formula, symmetry, system, functional, remark, result
gaseous RuH(OSi(NH2)3)(chd)(CO)2, -, "chd: 1,3-cyclohexadiene", ωB97X-D3(BJ), -, electric dipole moment 3.93 D
"SnSSe/PtSe2 van der Waals bilayer midway between AbC AcB and AbC BaC stacking, upper SnSSe layer with S facing PtSe2, Se facing vacuum and Sn in between", -, "stacking order: bottom → top, anions: uppercase, in-plane lattices: strained to match", rev-vdW-DF2, "not checked against measurements; rough, as the gap is nearly or fully closed; sensitive to the choice of valence shells", total energy relative to the AbC AcB stacking 12.89 meV per unit cell; spacing of the atomic planes bounding the van der Waals gap 3.023 angstrom
non-crystalline In–Ga–Zn oxide with [In]:[Ga]:[Zn] = 4:2:3, -, "O atom (neighbours In at 2.06 Å (which has 5 O), In at 2.15 Å (6 O), In at 2.25 Å (5 O)), defect-free quenched configuration #6, spectral broadening 1 eV, measured ZnO peak used as the energy calibration standard", LAK with a full core hole on r²SCAN geometries, not checked against measurements; a learned potential made the glass, "O K-edge σ_abs at peak 1 of 5 1.02 Mb; O K-edge absorption cross section at the 2nd of 5 peaks 0.65 Mb; O K-edge XAS peak height (absolute cross section, 3rd of 5 peaks) 0.42 Mb; O K-edge XAS peak cross-section (peak 4 of 5) 0.41 Mb; O K-edge XAS peak cross-section (peak 5 of 5) 0.42 Mb"
a-InZnO (In:Zn = 5:1), -, "In atom (neighbours O at 2.07, 2.13, 2.18 and 2.19 Å; H at 1.85 Å; nearest metal In at 3.15 Å; 1.85 Å from the defect) at an O vacancy holding two H (charge 0; as two H on metals; the missing O was bonded to 3 In; nearest metals In at 2.0 Å, In at 2.1 Å, In at 2.2 Å, In at 3.3 Å and Zn at 3.3 Å)", LAK ΔSCF on r²SCAN geometries, not checked against measurements; a learned potential made the glass, In 3d core-level binding energy shift relative to the In average in the defect-free film 0.42 eV
magnesium oxide (MgO), Fm-3m, "silver replacing magnesium, spin state with total moment 1 μB for defect charge 0 and 0 μB for defect charge -1", r²SCAN + one-dimensional multiphonon theory with HSE06 coupling, "from an extrapolated curve; other routes probably dominate; depends on where the coupling is taken; such values missed their lab check badly, and real capture can be far faster", "hole capture cross-section σ_p at 300 K via direct multiphonon emission, defect charge q = -1 before capture 3.2e-20 cm²"
disilicon dinitride oxide (Si2N2O), Cmc21, "carbon–nitrogen complex (C_N–N_O), charge +1, spin 1/2, about C1 symmetry, nucleus: Si with 3 N at 1.65 to 1.71 Å and 1 C at 1.83 Å, 1.71 Å from the atom with the most spin", DFT-HSE06, the isotropic part lacks core polarization, ²⁹Si principal hyperfine coupling constant (smallest in magnitude) -0.92 MHz; intermediate-magnitude principal value of the ²⁹Si hyperfine tensor 21.5 MHz; ²⁹Si A-tensor eigenvalue of greatest magnitude 22.8 MHz
clean Rh(111), -, "Cl atom (bonded to 3 Rh of the surface; one of 2 alike) of the adsorbed product of the step TiCl3* → TiCl2* + Cl* (earlier: TiCl4 dissociates at its bond to Cl), at a coverage of 1.01/nm²", RPBE ΔSCF on r²SCAN+rVV10 geometries, "its lab check passed, but had no case like this; the product may have lower forms", "Cl 2p3/2 BE (vs. E_F, one-point calibration to experiment) 198.65 eV"
alpha-alumina, R-3c, "carbon–lanthanum complex (C_Al–La_Al), charge -2, spin 1/2, about C1 symmetry, nucleus: Al with 6 O at 1.78 to 2.05 Å, 2.8 Å from the atom with the most spin", DFT-HSE06, -, ²⁷Al quadrupolar coupling constant -4.74 MHz; EFG asymmetry parameter η 0.84; ∫(ρ↑ − ρ↓) dV over the atom's Voronoi cell 0.010 electrons; atomic s spin population ρ_s (PAW sphere) 0.004 electrons; p-orbital spin population in the atom's PAW sphere 0.006 electrons; d-projected spin magnetization within the atom's PAW sphere 0.002 electrons
hexagonal lanthanum oxide, P-3m1, "fluorine–vacancy complex (F_O–V_O), charge -1, spin 1, on the O site with 6 La at a mean 2.73 Å and the O site with 4 La at a mean 2.39 Å, about Cs symmetry", DD-PBE0 on HSE06 geometries, -, total spin-up minus spin-down population of the F atoms 0.04 electrons; total spin-up minus spin-down population of the La atoms 1.29 electrons; total spin-up minus spin-down population of the O atoms 0.67 electrons
non-crystalline In–Ga–Zn oxide with [In]:[Ga]:[Zn] = 1:4:1, -, "Ga atom (bonded to 6 O; 3.67 Å from the defect) at interstitial H (charge -1; as a hydroxyl; nearest metals Ga at 2.4 Å, In at 2.7 Å, Ga at 3.0 Å, Ga at 3.3 Å and Ga at 3.4 Å)", HSE06 on r²SCAN geometries, "such values missed their lab check; a learned potential made the glass; metals trap two of the electrons, and in HSE06 such forms are almost never as stable as charge +1; includes a lasting rearrangement of the glass", ⁷¹Ga quadrupole coupling C_Q (eQV_zz/h) 18.3 MHz
monocation [Ce(C5H7NO4)(H2O)5]⁺ in water solution, -, "square antiprismatic, doublet, ligand bound by 1 amine N and 2 carboxyl O; ligand, in any protonation state: L-glutamate", ωB97M-V/SMD//B3LYP-D4 with no outer waters, -, WBI of the Ce–O bond to the ligand's carboxyl group 0.46; Ce–N(amine) Wiberg bond index 0.32; lowest Ce–H2O bond order (Wiberg) 0.28; max Wiberg BO for Ce–aqua bonds 0.29
"HfSSe (S/Hf/Se, bottom to top) atop monolayer ZrS2, AbC BaC stacking", -, "stacking order: bottom → top, anions: uppercase, in-plane lattices: strained to match", r²SCAN+rVV10, not checked against measurements, "total energy relative to the AbC AcB stacking 1.09 meV per unit cell; spacing of the atomic planes bounding the van der Waals gap 3.084 angstrom; Δφ (electrostatic potential in vacuum, above minus below) -52.1 mV; interlayer shear mode frequency in the rigid-layer approximation 14.4 cm-1; rigid-layer breathing mode frequency 33.7 cm-1; 2D electron density lost by the bottom layer to the top layer -0.07 ×10¹² cm⁻²"
O diffusion toward the bulk at the Si-terminated Mo3Si(110) surface, -, "10.3 oxygen adatoms per square nanometer (7 per cell), all left on the surface but the most weakly bound, which moves from its best buried site no deeper than 2.15 Å to its best site 2.15 to 4.3 Å deep", RPBE on rescaled rev-vdW-DF2 geometries, "not checked against measurements; metastable, as a structure with another adatom moved lies over 1 eV lower; not the effective barrier, as the route passes a lower minimum that would trap the atom", "transition-state energy relative to the initial state, excluding zero-point energy 1.47 eV"
a 6-atom Nb cluster on α-cristobalite SiO2(101) with 4.9 F per nm², -, unreacted with the surface, r²SCAN+rVV10, this method missed its lab check; may include a change of the surface itself; rests on an intact structure that is metastable against reacting with the surface, E(heaped or upright) − E(flat-lying) -3.12 eV
gaseous LaH(NEtMe)2⁺, -, "doublet, cation of: bis(ethylmethylamido)hydridolanthanum", ωB97X-D3(BJ), -, stockholder (Hirshfeld) charge on La 0.93 e; partial charge (Hirshfeld) of the lone H on central La -0.26 e; least positive Hirshfeld charge on one ethylmethylamido ligand -0.08 e; most positive Hirshfeld charge on one ethylmethylamido ligand 0.41 e; La Hirshfeld spin population 0.00; spin population (Hirshfeld) of the terminal hydrogen attached to the central lanthanum 0.00
beta-Si3N4, P63/m, "Al on Si's site next to interstitial H, net spin 1 μB at charge -1 and 0 μB at charge -2", DFT-HSE06, "one charge is never the lowest (negative U); it has rearranged away from the named sites; the pair isn't bound at some charges; one vibration describes it poorly; from an extrapolated curve; such barriers missed their lab check, and real ones can be far lower", "classical hole trapping barrier from configuration-coordinate potential energy curves, defect charge -2 before capture 0.60 eV"
Si3N4 on the polar faces of GaN, -, N atom (bonded to 3 Si at 1.72 to 1.73 Å; 2.8 Å from the defect's centre; 3.5 Å into the amorphous Si3N4 from the interface at the Ga face (0001) of GaN) at an N vacancy (charge +3; 5.1 Å into the amorphous Si3N4 from the interface at the Ga face (0001) of GaN) in a stack, HSE06 ΔSCF, atoms' shifts narrowly missed their lab check; one small model of the interface; includes a wider rearrangement of the stack; a lower structure may be missing; includes this model's interface dipole, N 1s XPS peak shift towards higher binding energy from the mean peak position inside defect-free GaN 1.31 eV
amorphous In-Ga-Zn oxide (In:Ga:Zn = 2:3:1), -, "O atom (of a hydroxyl; neighbours Ga at 1.90 Å (which has 5 O), In at 2.09 Å (6 O); H at 0.983 Å; 0.98 Å from the defect) at interstitial H (charge +1; as a hydroxyl; nearest metals Ga at 2.5 Å, Ga at 2.6 Å, Ga at 2.6 Å, Zn at 2.7 Å and In at 2.8 Å)", DFT-r2SCAN, such values missed their lab check; a learned potential made the glass, ¹⁷O quadrupolar coupling constant C_Q 6.61 MHz; EFG asymmetry parameter η 0.63
H interstitial near the interface of fully strained In0.5Ga0.5P on GaAs(001), -, "distance 0.4 Å into GaAs from interface 1, bonding: 1 P at q = +1, 1 Ga at q = -1", HISS, one site in one model; its depth differs with its charge; the same calculation in HSE06 missed its lab check, +1/-1 CTL relative to the GaAs VBM 1.08 eV
NH-precovered Ir(111) (5.8 NH per nm²) with adsorbed IrH(CO)4, -, A = 1.03 nm², RPBE//rev-vdW-DF2, "the same calculation in rev-vdW-DF2 missed its lab check on clean surfaces; the layer rearranges into a higher form than its reference, and a lower one may exist; an adsorbed state may be short-lived", adsorption energy ΔE_ads (exothermic negative) -0.71 eV
a-InZnO (In:Zn = 2:1), -, "O atom (neighbours In at 2.05 Å (which has 6 O), In at 2.09 Å (5 O), In at 2.13 Å (6 O), In at 2.45 Å (6 O)), defect-free quenched configuration #3, spectral broadening 1 eV, measured ZnO peak used as the energy calibration standard", r²SCAN with half a core hole, not checked against measurements; a learned potential made the glass, "O K-edge σ_abs at peak 1 of 4 1.04 Mb; O K-edge absorption cross section at the 2nd of 4 peaks 0.81 Mb; O K-edge XAS peak height (absolute cross section, 3rd of 4 peaks) 1.05 Mb; O K-edge XAS peak cross-section (peak 4 of 4) 0.43 Mb"
CdF2(111) surface, -, "top Cd atom (originally bonded to 7 F) carrying 1 OCH3 (the surface has 1 F fewer), cell area 1.50 nm²", r²SCAN+rVV10, a state may be metastable, Cd Bader charge 1.49 e; net Bader charge of all ligands -0.63 e; Δz of the Cd atom (positive outward) 0.00 angstrom; length of the shortest bond between Cd and a surface atom 2.32 angstrom; number of unbroken bonds between the Cd atom and the surface 6
clean Ru(0001), -, "band of the rock of CH3 bonded to In (the lower in wavenumber of 2 such; 3 modes per cell) at the reacting site after the step InMe3 → InMe2* + Me*, simulation cell of 1.0 nm²", rev-vdW-DF2, not checked against measurements; the product may have lower forms, IR intensity per cell from the dynamic dipole normal to the surface 0.1 km/mol
CO_ad → C_ad + O_ad on Hf/N-terminated HfN(100), -, -, RPBE//rev-vdW-DF2, "the barrier may be too low, as DFT didn't follow the whole path", barrier height from the adsorbed reactant to the transition state 1.23 eV; apparent activation energy relative to the gas-phase reactant 0.40 eV
Mo (bcc) sigma-5 (210)[001] symmetric tilt boundary containing Fe, -, one segregated atom for every 0.89 nm² of boundary, DFT-PBEsol, only its sign in r2SCAN was checked against measurements, "Δ(2γ_int) per solute atom in the Rice-Wang model, solute in the as-cleaved position (negative = embrittling) 0.35 eV"
transition state for the gas-phase abstraction reaction SiH3N(CH3)2 + CF3 → SiH2N(CH3)2 + CHF3, -, reaction path with 2S+1 = 2, ωB97X-D3(BJ), -, magnitude of the imaginary vibrational frequency 860 cm-1; Hirshfeld charge of the first reactant fragment 0.08 e; total spin population on the atoms of the first reactant 0.36
wurtzite aluminum nitride, P63mc, "carbon–magnesium complex (C_N–Mg_Al), charge -1, spin 1/2, about C3v symmetry, nucleus: N with 3 Al at 1.84 to 1.86 Å and 1 Mg at 2.01 Å, 3.34 Å from the atom with the most spin, mean of 3 alike", r²SCAN on HSE06 geometries, -, ¹⁴N quadrupole coupling constant e²qQ/h -0.54 MHz; ∫(ρ↑ − ρ↓) dV over the atom's Voronoi cell 0.025 electrons
zinc-blende Si0.5Ge0.5, F-43m, "phosphorus–vacancy complex (P_Si–V_Si), ordered alloy, total magnetic moment 0 μB for q = +1 and 1 μB for q = 0", DD-r²SCAN, the same atoms are lower as another defect; the spin is unsure; a lower electronic state was found; such values missed their lab check, "PL FWHM (0 K, electron capture, initial charge +1) 0.06 eV"
"bilayer ZnBr2 on SnS2 (CdI2-type, parallel, AbC BcA)", -, "stacking order: bottom → top, anions: uppercase, in-plane lattices: strained to match", optB86b-vdW, not checked against measurements, valence-band maximum (VBM) vs. vacuum above the slab -6.852 eV; CB edge position vs. top vacuum level -5.359 eV
the gas-phase protolysis Ti(N(CH3)2)3Cp + HCOOH → Ti(N(CH3)2)2(HCOO)Cp + HN(CH3)2, -, -, ωB97M-V//ωB97X-D3(BJ), this method missed its lab check on activation energies; a lower saddle may exist, singlet TS enthalpy at 298 K with respect to the isolated reactants (step 2 of 2) -57.2 kJ/mol
"hydroxylated monoclinic ZrO2(-111), with 4.5 bridging OH per nm²", -, "reaction O-Ti(OiPr)3* + H2O → O-Ti(OH)(OiPr)2* + iPrOH (co-reactant's ligand exchange; following O-H* + Ti(OiPr)4 → O-Ti(OiPr)3* + iPrOH; the grafted Ti is bonded to two O of the surface), simulation cell of area 1.33 nm²", RPBE//r²SCAN+rVV10, not checked against measurements, "ΔE_ads of the pre-reaction complex (negative when bound) -0.20 eV; E_rxn (non-interacting reactants to non-interacting products) -0.03 eV; final-state energy with the by-product desorbed, referenced to the isolated reactants (best site found) -0.50 eV; pre-desorption reaction energy E_rxn (vs. separated reactants) 0.86 eV; ΔE_des (gaseous product) -0.89 eV"
substitutional Mg on the Ta site in amorphous Ta40W35Si25, -, site-averaged, RPBE on r²SCAN geometries, not checked against measurements; a learned potential made the glass; only 1 site gave a value; sites were chosen for an easy hop of the host's atom, "binding energy to a neighboring Ta vacancy (positive = attractive) 0.29 eV; vacancy exchange barrier with a neighboring Ta vacancy 0.15 eV; Q − Q_self for the vacancy hop, with Ta as the self-diffusing atom (barrier difference less binding) -1.39 eV"